| compound | case | theory | remark | ionization energy [eV] |
|---|---|---|---|---|
| PbSe | two-dimensional crystal | HSEsol | doubtful | 5.1 |
| Bi5SbS9 | two-dimensional crystal, ε_biax = +1% in plane | HSE03 | - | 6.5 |
| Pb3ICl5 | two-dimensional crystal | revPBE | doubtful | 6.8 |
| ZrSnS4 | two-dimensional crystal, uniaxially strained in-plane by +1.6%, normal to a shortest lattice vector | GGA-PBEsol | - | 6.5 |
| CaCl2 | two-dimensional crystal, uniaxially strained in-plane by -3%, normal to a shortest lattice vector | LDA | - | 8.2 |
| InGaTe2 | two-dimensional crystal | GGA-PBE | doubtful | 5.3 |
| GeBi2SeTe3 | sheet | optB88-vdW | doubtful | 4.9 |
| Li3ScGa2S6 | two-dimensional crystal, constrained to the Li3AlGa2S6 lattice | GGA-PBEsol | - | 7.1 |
| HfZrSe4 | sheet, +2% uniaxial strain along a shortest lattice vector | rVV10 | - | 5.5 |
| GeSSe | sheet | LDA | doubtful | 6.0 |
| In4Ga2Se5S | two-dimensional crystal | PBE+D3 | doubtful | 5.8 |
| SnBiSbTe4 | two-dimensional crystal, uniaxially strained in-plane by +1%, normal to a shortest lattice vector | LDA | - | 5.3 |
| TlI | sheet, +4.5% biaxial strain in its plane | SCAN | - | 5.8 |
| AuBr | two-dimensional crystal | HSE | - | 6.2 |
| SnS | two-dimensional crystal | GGA-PBEsol | - | 4.5 |
| In4Se3S | two-dimensional crystal, ε_biax = +0.8% in plane | SCAN | doubtful | 6.2 |
| Bi6SSe2Te6 | sheet | PBE+D3(BJ) | doubtful | 5.4 |
| PtSe2 | two-dimensional crystal | r²SCAN | - | 6.0 |
| MoSSe | two-dimensional crystal | GGA-PBE | doubtful | 5.3 |
| WS2 | two-dimensional crystal, ε_biax = -2% in plane | HSE | - | 6.0 |
| Pb3GeSe4 | two-dimensional crystal | GGA-PBEsol | doubtful | 3.9 |
| MoO3 | two-dimensional crystal, ε_biax = +1.6% in plane | TPSS | - | 8.7 |
| SnSO4 | two-dimensional crystal, ε_biax = +0.5% in plane | GGA-PBE | - | 7.9 |
| SnGeS2Se2 | two-dimensional crystal | LDA | - | 5.9 |
| Ge2TeSe | two-dimensional crystal | GGA-PBE | - | 4.4 |
| Sb2Se2Te | two-dimensional crystal, ε_biax = -3% in plane | r²SCAN | - | 5.4 |
| AuHO2 | two-dimensional crystal, uniaxial strain of +0.75% parallel to the shortest primitive vector | GGA-PBEsol | doubtful | 6.4 |
| WSeTe | two-dimensional crystal, ε_biax = +1.2% in plane | r²SCAN | doubtful | 5.5 |
| InTe | two-dimensional crystal, constrained to the InSe lattice | GGA-PBE | - | 4.9 |
| MgPbO2 | two-dimensional crystal | LDA | doubtful | 5.3 |
| SnO | two-dimensional crystal, uniaxially strained in-plane by +1%, normal to a shortest lattice vector | rSCAN | doubtful: it relaxed to a cell whose proportions differ from the given one's by over 8% | 5.7 |
| GaTe | two-dimensional crystal, ε_biax = +1.5% in plane | GGA-PBEsol | - | 5.3 |